DFT results

Compound	System	Functional	Remark	ΔΔE_ads vs. clean surface (positive = weaker binding) [eV]
N2H4 adsorbed on Mo(110) precovered with 1.7 C6H6 per nm²	1.75 nm² cell	r2SCAN+rVV10//rev-vdW-DF2	the same calculation in rev-vdW-DF2 missed its lab check on clean surfaces; the clean surface's cell may differ in width	0.42
RuCl4 on Ru(0001) with 7.9 preadsorbed CO per nm²	supercell area of 1.02 nm²	rev-vdW-DF2	this method missed its lab check on clean surfaces; it may split as it lands	1.92